First-principles data

compound; system; theory; remark; Maxwellian-averaged ionization rate coefficient at an electron temperature of 2 eV [m³/s]; Maxwellian-averaged ionization rate coefficient at an electron temperature of 3 eV [m³/s]; Maxwellian-averaged ionization rate coefficient at an electron temperature of 5 eV [m³/s]; Maxwellian-averaged ionization rate coefficient at an electron temperature of 10 eV [m³/s]
gaseous SiHBr2I; name: dibromoiodosilane; binary-encounter-Bethe (BEB) theory on Hartree-Fock orbitals with an ωB97M-V threshold; not checked against measurements; 4.9e-16; 4.1e-15; 2.6e-14; 1.3e-13
gaseous HfCpBr3; name: tribromo(cyclopentadienyl)hafnium; binary-encounter-Bethe (BEB) theory on Hartree-Fock orbitals with an ωB97M-V threshold; "not checked against measurements; Hartree-Fock's electronic state may differ from DFT's"; 7.3e-16; 6e-15; 3.8e-14; 1.9e-13
gaseous N2H; name: diazenyl radical; binary-encounter-Bethe (BEB) theory on Hartree-Fock orbitals with an ωB97M-V threshold; not checked against measurements; 6.9e-17; 5.2e-16; 3.4e-15; 1.9e-14
gaseous WSF4; name: tetrafluorosulfidotungsten; binary-encounter-Bethe (BEB) theory on Hartree-Fock orbitals with an ωB97M-V threshold; "not checked against measurements; Hartree-Fock's electronic state may differ from DFT's"; 9.1e-17; 9.4e-16; 7.7e-15; 5e-14
gaseous (CH2SiH2)2; name: 1,3-disilacyclobutane; binary-encounter-Bethe (BEB) theory on Hartree-Fock orbitals with an ωB97M-V threshold; not checked against measurements; 3.1e-16; 2.7e-15; 1.8e-14; 9.5e-14
gaseous nOctSH; name: 1-octanethiol; binary-encounter-Bethe (BEB) theory on Hartree-Fock orbitals with an ωB97M-V threshold; not checked against measurements; 4.9e-16; 4.2e-15; 2.9e-14; 1.6e-13
gaseous ZnFI; name: fluoroiodozinc; binary-encounter-Bethe (BEB) theory on Hartree-Fock orbitals with an ωB97M-V threshold; not checked against measurements; 3.2e-16; 2.5e-15; 1.4e-14; 6.6e-14
gaseous W(CO)2; name: dicarbonyltungsten; binary-encounter-Bethe (BEB) theory on Hartree-Fock orbitals with an ωB97M-V threshold; "not checked against measurements; Hartree-Fock's electronic state may differ from DFT's"; 8.9e-16; 4.8e-15; 2.3e-14; 9.3e-14
gaseous AlCl2(dmae); name: dichloro(2-dimethylaminoethoxo)aluminium; binary-encounter-Bethe (BEB) theory on Hartree-Fock orbitals with an ωB97M-V threshold; not checked against measurements; 3.1e-16; 3e-15; 2.3e-14; 1.3e-13
gaseous TaH2F3; name: trifluorodihydridotantalum; binary-encounter-Bethe (BEB) theory on Hartree-Fock orbitals with an ωB97M-V threshold; "not checked against measurements; Hartree-Fock's electronic state may differ from DFT's"; 4.4e-17; 5.3e-16; 4.8e-15; 3.4e-14
gaseous TiOI; name: iodooxotitanium; binary-encounter-Bethe (BEB) theory on Hartree-Fock orbitals with an ωB97M-V threshold; "not checked against measurements; its ionization threshold is unsure; Hartree-Fock's electronic state may differ from DFT's"; 5.6e-16; 3.9e-15; 2.1e-14; 9e-14
gaseous Si(NMe2)(OEt); name: (dimethylamido)(ethoxo)silicon; binary-encounter-Bethe (BEB) theory on Hartree-Fock orbitals with an ωB97M-V threshold; not checked against measurements; 5.6e-16; 3.9e-15; 2.3e-14; 1.2e-13